Computed values

At the PBEsol level, Rh4CuAl5 (space group P4/mmm) (-2.4% biaxial strain in the (001) plane) shows an E_strained − E_unstrained of 15.85 meV atom⁻¹ and a ⟨σ∥⟩ (tension positive) of -7.781 GPa.